a bilayer of GaSe-type In2SSe (S-In-In-Se from the bottom) in AbbA BccB stacking, sites lettered from the bottom, anions in capitals by r2SCAN+rVV10 (remark: not checked against measurements) -> valence band maximum relative to the vacuum above (at 0.19 of the way from Γ to K) -5.987 eV, share of the valence band maximum on layer 1 from the bottom 61 %, share of the valence band maximum on layer 2 from the bottom 39 %, conduction band minimum relative to the vacuum above (at Γ) -4.341 eV, share of the conduction band minimum on layer 1 from the bottom 33 %, share of the conduction band minimum on layer 2 from the bottom 67 %
bilayer of BiTeI (I-Bi-Te from the bottom) on BiTeI (Te-Bi-I from the bottom) in AbC BcA stacking, stacking notation starts at the bottom, capitals mark anions by HSE06 on r2SCAN+rVV10 geometries (remark: not checked against measurements) -> valence band maximum relative to the vacuum above (at 0.24 of the way from Γ to K) -5.932 eV, share of the valence band maximum on layer 1 from the bottom 50 %, share of the valence band maximum on layer 2 from the bottom 50 %, conduction band minimum relative to the vacuum above (at Γ) -3.961 eV, share of the conduction band minimum on layer 1 from the bottom 50 %, share of the conduction band minimum on layer 2 from the bottom 50 %
antiparallel bilayer of H-WTe2 on SnS2 in AbC BaB stacking, stacking sequence read from the bottom up, capital letters denote anions, lattice-matched by strain by HSE06 on r2SCAN+rVV10 geometries (remark: not checked against measurements; rough, as the gap is nearly or fully closed) -> valence band maximum relative to the vacuum above (at K) -5.056 eV, share of the valence band maximum on layer 1 from the bottom 0.00 %, share of the valence band maximum on layer 2 from the bottom 100 %, conduction band minimum relative to the vacuum above (at M) -4.909 eV, share of the conduction band minimum on layer 1 from the bottom 99 %, share of the conduction band minimum on layer 2 from the bottom 1 %
bilayer of CdI2-type ZnBr2 on SnS2 in parallel AbC AbC stacking (sites lettered from the bottom), stacking sequence read from the bottom up, capital letters denote anions, lattice-matched by strain by rev-vdW-DF2 (remark: not checked against measurements) -> valence band maximum relative to the vacuum above -6.859 eV, conduction band minimum relative to the vacuum above -5.343 eV
R-type (parallel) bilayer GaS with the stacking sequence AbbA BccB, P⊥ = 1 GPa, sites bottom → top, anions uppercase by rev-vdW-DF2 (remark: not checked against measurements) -> valence band maximum relative to the vacuum above -6.074 eV, conduction band minimum relative to the vacuum above -4.098 eV
bilayer of MoSiGeN4 (N-Si-N-Mo-N-Ge-N from the bottom) on WSi2N4 in AbBcBbA CaAbAaC stacking, stacking sequence read from the bottom up, capital letters denote anions, lattice-matched by strain by r2SCAN+rVV10 (remark: not checked against measurements) -> valence band maximum relative to the vacuum above (at Γ) -5.842 eV, share of the valence band maximum on layer 1 from the bottom 83 %, share of the valence band maximum on layer 2 from the bottom 17 %, conduction band minimum relative to the vacuum above (at K) -4.267 eV, share of the conduction band minimum on layer 1 from the bottom 0.00 %, share of the conduction band minimum on layer 2 from the bottom 100 %
PtSSe (S-Pt-Se from the bottom) on PtSe2 bilayer with both layers on AbC sites, stacking sequence read from the bottom up, capital letters denote anions, lattice-matched by strain by r2SCAN+rVV10 (remark: not checked against measurements) -> valence band maximum relative to the vacuum above (at 0.21 of the way from Γ to K) -4.972 eV, share of the valence band maximum on layer 1 from the bottom 60 %, share of the valence band maximum on layer 2 from the bottom 40 %, conduction band minimum relative to the vacuum above (at 0.52 of the way from Γ to M) -4.311 eV, share of the conduction band minimum on layer 1 from the bottom 31 %, share of the conduction band minimum on layer 2 from the bottom 69 %
SnSSe stacked AbC AcB on a SnS2 layer, its Se side down and S side up (Se-Sn-S), stacking sequence read from the bottom up, capital letters denote anions, lattice-matched by strain by rev-vdW-DF2 with spin-orbit coupling (remark: not checked against measurements) -> valence band maximum relative to the vacuum above (at Γ) -6.247 eV, share of the valence band maximum on layer 1 from the bottom 0.00 %, share of the valence band maximum on layer 2 from the bottom 100 %, conduction band minimum relative to the vacuum above (at M) -5.774 eV, share of the conduction band minimum on layer 1 from the bottom 62 %, share of the conduction band minimum on layer 2 from the bottom 38 %
bilayer of BiTeCl (Cl-Bi-Te from the bottom) on BiTeCl (Te-Bi-Cl from the bottom) in AbC BcA stacking, stacking notation starts at the bottom, capitals mark anions by rev-vdW-DF2 (remark: not checked against measurements) -> valence band maximum relative to the vacuum above -5.997 eV